Calculated properties

formula, symmetry, theory, average volume per atom [Å³ per atom]
Al2CuTi, P4/mmm, r2SCAN meta-GGA, 14.5